Calculated properties

crystal & symmetry & system & measured & method & result \\
\hline
TaIr & Pnma & - & - & PBEsol & near-Fermi-level density of states (DOS, window half-width ≈ 0.2 eV) 0.558 states/eV per atom; isotropic shear modulus μ (Hill approximation) 96.08 GPa; Hill-averaged Young's modulus 257.0 GPa; Poisson's ratio (Hill) 0.337; longitudinal sound velocity v$_{l}$ (polycrystalline) 4.481 km/s; transverse acoustic velocity v$_{T}$ in polycrystalline form 2.220 km/s \\
CsI$_{2}$ & C2/m & - & - & PBEsol & calculated density 4.118 g/cm3; average nearest-neighbor distance 3.296 Å; a 7.206 Å; b lattice parameter 7.204 Å; lattice constant c 12.54 Å; lattice parameter β (conventional cell) 106.7 deg \\
Cd$_{5}$S$_{4}$Te & P3m1 & - & CdS0.8Te0.2 (alloy, wurtzite, P63mc): optical gap = 2.0 eV (film, direct allowed transition, optical transmission) & CAM-B3LYP & calculated minimum direct band gap 3.235 eV \\
TiVC & I-42d & - & - & mBEEF & near-Fermi-level density of states (DOS, window half-width ≈ 0.4 eV) 0.539 states/eV per atom \\
TiNi$_{6}$Cd & P4/mmm & - & - & PET-OMat-S (machine-learned potential) & bulk modulus K 165 GPa \\
Pt$_{3}$Pd$_{5}$ & R-3m & using the Pt$_{3}$Ag$_{5}$ cell parameters & - & optB88-vdW & calculated band gap E$_{g}$ 0.00 eV \\
Cs2RbAsF6 & Fm-3m & -0.8% uniaxial strain along [110] & - & PET-MAD-S 1.6 (machine-learned potential) & strain energy per atom 0.114 meV atom⁻¹; uniaxial stress (tension positive) -0.219 GPa \\
LiGaSi2O6 & C222 & - & - & r2SCAN & effective mass of electrons 0.54 m_e \\